layered hexagonal polymorph of AlN with its layers kept planar, stress-free by DFT-LDA -> unit-cell edge length a 3.276 Å, lattice parameter c 4.103 Å